ZrPtSi(210) in Pnma / the study of adsorption in HSE06 (starting from r2SCAN's structures) / H adsorption energy (HSE06) -0.512 eV
ScSbS3(001) in P21/m / the study of adsorption in HSE06 (starting from r2SCAN+rVV10's structures) / H adsorption energy (HSE06) 1.02 eV
YCu2Ga3 in C2/m, (11-3) surface / the study of adsorption in HSE06 (starting from r2SCAN+rVV10's structures) / H adsorption energy (HSE06) -0.423 eV
Li3Ag3Sn(11-20) in R3m / the study of adsorption in HSE06 (starting from r2SCAN+rVV10's structures) / H adsorption energy (HSE06) -0.22 eV